## VTi2C2 (space group C2/m, No. 12)
HSE06 results
calculated bandgap energy: 0.00 eV